{"formula": "Cl6GeLi2Pb", "sg": "R3", "xc": "DFT-PBEsol", "heat of formation [eV atom⁻¹]": -1.33}
{"formula": "CuAl4 intermetallic", "sg": "R-3m", "case": "(10-11) facet, slab thickness = 4.9 Å", "xc": "HISS", "remark": "doubtful: it includes the strain energy of another functional's geometry", "E_surf [J/m²]": 0.96}